DFT results

HISS run on arsenic vacancy (V_As) in the vicinity of the HfO2/GaAs(110) interface, 7.1 Å into the GaAs from interface 1, the upper (110) face of GaAs against HfO2, at a site bonded to 4 Ga (remark: one site in one model; the defect moves or rebonds away from this site; the same calculation in HSE06 missed its lab check) finished: transition level above valence band of GaAs (-1/-3) = 1.11 eV